Formula & Space group & Case & Functional & Mean transverse strain [%] \\
\hline
ordered MoS$_{0.25}$Te$_{1.75}$ & P3m1 & [0001] axis strained uniaxially by -2% & r2SCAN+rVV10 & 0.158 \\
Ta$_5$V & P4/mmm & [110] axis strained uniaxially by +3% & r2SCAN & -1.040 \\
ordered Ba$_{0.25}$Ca$_{0.75}$Ge$_2$ & R32 & [0001] axis strained uniaxially by -4.5% & r2SCAN & 1.090 \\
SrIrCuZn & R3m & [1$\bar{1}$00] axis strained uniaxially by -1% & r2SCAN & 0.278 \\
ordered Ge$_{0.625}$Si$_{0.375}$ & R3m & [11$\bar{2}$0] axis strained uniaxially by +2.4% & HSE06 & -0.447 \\
delafossite silver indium oxide & R$\bar{3}$m & [1$\bar{1}$00] axis strained uniaxially by -1.2% & HSE06 & 0.305 \\
rhombohedral LaCuO$_3$ & - & [11$\bar{2}$0] axis strained uniaxially by -1.2% & r2SCAN & 0.437 \\
AlSCl & P3m1 & [1$\bar{1}$00] axis strained uniaxially by +1% & HSE06+D3 & -0.249 \\
ScGaAl$_2$N$_4$ & P$\bar{4}$2m & [001] axis strained uniaxially by -3% & r2SCAN & 1.183 \\
CaWO4 & I41/a & -2% uniaxial strain along [001] & r2SCAN & 0.468 \\
TiSi$_2$C$_3$ & P6$_3$mc & [0001] axis strained uniaxially by +3% & r2SCAN & -0.441 \\
CsCo$_2$P$_2$ & I4/mmm & [001] axis strained uniaxially by +1.6% & r2SCAN & -0.241 \\
PbB2SnO6 & R-3 & +3% uniaxial strain along [0001] & r2SCAN & -0.750 \\
ordered Ga$_{0.5}$Al$_{0.5}$N & R$\bar{3}$m & [0001] axis strained uniaxially by +1.5% & r2SCAN & -0.151 \\
GaAl4P2As3 & I-4m2 & +0.75% uniaxial strain along [110] & r2SCAN & -0.236 \\
ordered GaSe$_{0.5}$S$_{0.5}$ & R3m & [1$\bar{1}$00] axis strained uniaxially by -0.5% & r2SCAN+D3(BJ) & 0.120 \\
BeZnS$_2$ & P$\bar{4}$m2 & [001] axis strained uniaxially by +1.5% & r2SCAN & -0.499 \\
Hf$_2$Pd$_3$Ag & P4mm & [001] axis strained uniaxially by +0.5% & r2SCAN & -0.156 \\
Ga2PSb & R3m & +2.4% uniaxial strain along [0001] & r2SCAN & -0.418 \\
WC-type zirconium monotelluride & - & [11$\bar{2}$0] axis strained uniaxially by -0.75% & r2SCAN & 0.211 \\
ordered Ge$_{0.5}$Si$_{0.5}$C & R3m & [0001] axis strained uniaxially by -1% & r2SCAN & 0.081 \\
silicon dioxide & P6$_3$22 & [0001] axis strained uniaxially by +1.6% & HSE06 & -0.595 \\
InGeTe$_2$ & R$\bar{3}$m & [1$\bar{1}$00] axis strained uniaxially by -0.5% & r2SCAN & 0.165 \\
Hf$_2$SSe$_2$Te & P3m1 & [11$\bar{2}$0] axis strained uniaxially by +1.5% & r2SCAN+D3(BJ) & -0.285 \\